At the r²SCAN level, a Sr contact on CdS(0001) shows an interfacial energy of -4.79 J m-2.